Within HSE03, Cd6Te5Se (I222) (remark: doubtful: it includes the strain energy of another functional's geometry) is found to have a formation energy referenced to the P3121 phases of CdTe and CdSe of 5.967 meV per atom.
Cd3TeSe2 (C2) was studied in MACE-MPA-0 (machine-learned potential), where its formation energy referenced to the P3121 phases of CdTe and CdSe equals 13.86 meV per atom.